DFT results

| Compound | Space group | System | Functional | Remark | Result |
|---|---|---|---|---|---|
| rutile GeO₂ | P4₂/mnm, tetragonal | Mn_Ge center, charge 0, spin 3/2, about D2h symmetry | DD-PBE0 on HSE06 geometries | - | net spin on all the Ge atoms 0.03 electrons; net spin on all the Mn atoms 2.92 electrons; net spin on all the O atoms 0.05 electrons |
| hexagonal La2O3 | P-3m1 | Ge on La's site next to a vacancy of O, charge 0, spin 1/2, on the O site with 4 La at a mean 2.39 Å, about Cs symmetry | HSE06 hybrid DFT | this charge is never the stable one | net spin on all the Ge atoms 0.53 electrons; net spin on all the La atoms 0.19 electrons; net spin on all the O atoms 0.28 electrons |